Simulation summary

MoO2Br2* + Al* → MoO2Br* + AlBr* step on the (110) surface of Mo
functional: RPBE//rev-vdW-DF2
remark: close to its periodic image, so may depend on the cell's size
activation barrier from the separately adsorbed reactants: 0.96 eV

conversion of surface-bound cyclo[C(CHCH)CCCHCH] to cyclo[C(CHC)CCCHCH] by O adatoms, with OH* as co-product, on Ru(10-15)
functional: optB88-vdW//rev-vdW-DF2
remark: the same calculation in rev-vdW-DF2 missed its lab check
activation barrier from the separately adsorbed reactants: 1.39 eV

the reaction RhCl(PF3)2* + H* → Rh(PF3)2* + HCl* on Rh(111)
functional: rev-vdW-DF2
remark: this method missed its lab check; probably too high; only an estimate, as no saddle converged
activation barrier from the separately adsorbed reactants: 1.47 eV

the reaction CH3CH(CH3)NC* + O* → CH3CH(CH2)NC* + OH* on Ni(111)
functional: optB88-vdW//rev-vdW-DF2
remark: the same calculation in rev-vdW-DF2 missed its lab check
activation barrier from the separately adsorbed reactants: 1.65 eV

NH2* + O* → NH* + OH* step on the (111) surface of Ir
functional: optB88-vdW//rev-vdW-DF2
remark: the same calculation in rev-vdW-DF2 missed its lab check
activation barrier from the separately adsorbed reactants: 1.10 eV

reaction Ti(CH3)Cl3* + SiH3* → Ti(CH3)Cl2* + SiH3Cl* on Si-terminated C49-TiSi2(021) (axes a < c < b)
functional: r2SCAN+rVV10//rev-vdW-DF2
remark: the same calculation in rev-vdW-DF2 missed its lab check; the barrier may be too low, as DFT didn't follow the whole path; DFT didn't follow the whole path
activation barrier from the separately adsorbed reactants: 1.20 eV

reaction MoCl4* + SiH3* → MoCl3* + SiH3Cl* on Si-terminated hexagonal MoSi2(10-11)
functional: RPBE//rev-vdW-DF2
remark: the surface itself rearranges; a much lower path may exist; further bonds break past the saddle
activation barrier from the separately adsorbed reactants: 1.56 eV

reaction Sc(acac)3* + H* → Sc(acac)2* + Hacac* on Al/Sc-terminated Al3Sc(111), Hacac: acetylacetone (enol), acac: acetylacetonate
functional: rev-vdW-DF2
remark: this method missed its lab check; DFT didn't follow the whole path
activation barrier from the separately adsorbed reactants: 2.01 eV

CH3C* + O* → CH2C* + OH* step on the (111) surface of Cu
functional: r2SCAN+rVV10//rev-vdW-DF2
remark: the same calculation in rev-vdW-DF2 missed its lab check
activation barrier from the separately adsorbed reactants: 0.91 eV

reaction CoCl* + H* → Co* + HCl* on Co/Si-terminated CoSi(100)
functional: r2SCAN+rVV10//rev-vdW-DF2
remark: the same calculation in rev-vdW-DF2 missed its lab check; the energy of spin polarization is rev-vdW-DF2's; the saddle is mainly another motion than the bond's breaking; the slab's lower magnetic state isn't used
activation barrier from the separately adsorbed reactants: 1.99 eV

the reaction Ti(CH3)Br3* + H* → TiBr3* + CH4* on Al-terminated γ-TiAl(110)
functional: rev-vdW-DF2
remark: this method missed its lab check; a much lower path may exist
activation barrier from the separately adsorbed reactants: 1.48 eV

H2O* + I* → HI* + OH* on Al-terminated θ-CuAl2(001)
functional: rev-vdW-DF2
remark: this method missed its lab check
activation barrier from the separately adsorbed reactants: 0.71 eV

the reaction Ni(dmap)2* + H* → Ni(dmap)* + Hdmap* on Ni-terminated δ-Ni2Si(100) (axes b < a < c), Hdmap: 1-dimethylamino-2-propanol, dmap: 1-dimethylamino-2-propoxide
functional: RPBE//rev-vdW-DF2
remark: a lower path, on which other bonds change too, may exist; only an estimate, as no saddle converged
activation barrier from the separately adsorbed reactants: 1.01 eV

Ta(CH3)3Cl* + AlH3Cl* → TaH(CH3)3Cl* + AlH2Cl* on Al3Ta(110) (Al termination)
functional: rev-vdW-DF2
remark: this method missed its lab check
activation barrier from the separately adsorbed reactants: 0.60 eV

step in which adsorbed Ti(NH2)F4 and adsorbed H react to give adsorbed Ti(NH2)F3 and adsorbed HF on N/Ti-terminated TiN(100)
functional: rev-vdW-DF2
remark: this method missed its lab check; a reactant or product has no intact minimum
activation barrier from the separately adsorbed reactants: 1.56 eV

ε-TaN(10-11) surface reaction Ta(NH2)F5(ad) + H(ad) → Ta(NH2)F4(ad) + HF(ad) (N termination)
functional: optB88-vdW//rev-vdW-DF2
remark: the same calculation in rev-vdW-DF2 missed its lab check; a bond is so stretched that an adsorbate may be little more than its pieces; freeing the products takes more than this barrier; the barrier may be far too high, as the path may not begin at the reactant's lowest pose; the path may not begin at the reactant's pose; only an estimate, as no saddle converged; a reactant or product has no intact minimum
activation barrier from the separately adsorbed reactants: 1.53 eV

formation of Ru(CH3CH(CH2)CH3)Cl(CO)3* and Al(CH3CH(CH2)CH3)2Cl* from RuCl(CO)3* and Al(CH3CH(CH2)CH3)3Cl* on the Al-terminated (100) facet of RuAl
functional: r2SCAN+rVV10//rev-vdW-DF2
remark: the same calculation in rev-vdW-DF2 missed its lab check; a much lower path may exist
activation barrier from the separately adsorbed reactants: 2.00 eV

MoO2Cl2(a) + Si(a) → MoO2Cl(a) + SiCl(a) on Mo3Si(110) (Si-terminated)
functional: RPBE//rev-vdW-DF2
remark: the barrier may be too low, as DFT didn't follow the whole path
activation barrier from the separately adsorbed reactants: 0.68 eV

reaction Mo(N(CH3)2)(NH)* + H* → Mo(NH)* + HN(CH3)2* on Mo/N-terminated β-Mo2N(001)
functional: rev-vdW-DF2
remark: this method missed its lab check; the saddle is only one stage's, and another may be higher; a much lower path may exist; DFT didn't follow the whole path
activation barrier from the separately adsorbed reactants: 2.06 eV

reaction RhCl(PF3)2* + Si* → Rh(PF3)2* + SiCl* on Si-terminated MnP-type RhSi(011) (axes b < a < c)
functional: optB88-vdW//rev-vdW-DF2
remark: the same calculation in rev-vdW-DF2 missed its lab check; a lower minimum lies just before the saddle
activation barrier from the separately adsorbed reactants: 0.40 eV

the reaction Rh(acac)(CO)2* + H* → Rh(CO)2* + Hacac* on Al/Rh-terminated RhAl(110), Hacac: acetylacetone (enol), acac: acetylacetonate
functional: rev-vdW-DF2
remark: this method missed its lab check; the saddle is only one stage's, and another may be higher; DFT didn't follow the whole path
activation barrier from the separately adsorbed reactants: 1.31 eV

HCl* + O* → OH* + Cl* step on the Ni/Si-terminated (111) facet of NiSi
functional: RPBE//rev-vdW-DF2
activation barrier from the separately adsorbed reactants: 0.14 eV

reaction Ni(CH3CH(CH2)CH3)(tmeda)Cl* + H* → Ni(tmeda)Cl* + CH3CH(CH3)CH3* on Al/Ni-terminated NiAl(110), tmeda: tetramethylethylenediamine
functional: r2SCAN+rVV10//rev-vdW-DF2
remark: the same calculation in rev-vdW-DF2 missed its lab check; further bonds break past the saddle
activation barrier from the separately adsorbed reactants: 0.76 eV